DFT results

crystal, space group, system, theory, maximum local spin moment [μB]
CsPdFeF5, Imma, -, PBE+U, 3.790
KCr3O8, C2/m, +2% uniaxial strain along [001], rSCAN, 1.784